With r²SCAN, we obtain for Ba2Zn5O7 in Pmn21 an ε(0) of 14.0.
With r²SCAN, we obtain for Sr3CaB8O16 in P2 an ε(0) of 6.7.
Calculations on Ga4GeS4 in Pa-3 with HSEsol yield an ε(0) of 10.6.
With r²SCANh, we obtain for La4Ti3O12 in P31c an ε(0) of 53.9.